First-principles data

When NaBiNi2O6 (P312) is calculated with HSE, the calculated minimum direct band gap is 2.50 eV.
When Y3Al3Si2B (P-62m) is calculated with r²SCAN, the atomic volume is 18.4 Å³/atom.
We ran r²SCAN on Hf2Ti3Nb3Ge2 (I-4m2) and found that its largest atom-resolved magnetic moment is 0.14 μB, its saturation magnetisation μ_0M_s is 0.02 T, its magnitude of the spin polarisation of the Fermi-level density of states is 7 % and its ferromagnetic stabilization energy relative to the lowest competing magnetic order is 2 meV per magnetic atom.
When BaPa2O6 (P-3m1) is calculated with HSE, the calculated minimum direct band gap is 5.02 eV.